Computed values

Within r²SCAN+rVV10, a free-standing (001) film of 8 cation layers cut from anatase (I41/amd) TiO2 (bare) (remark: not checked against measurements) is found to have a tensile surface stress along the 3.77 Å in-plane lattice vector (compression negative) of -1.38 N/m, a τ$_{⊥}$ (surface stress normal to the 3.77 Å cell edge, tension positive) of 6.77 N/m and a magnitude of the shear component of the surface stress along the 3.77 Å axis of 0.01 N/m.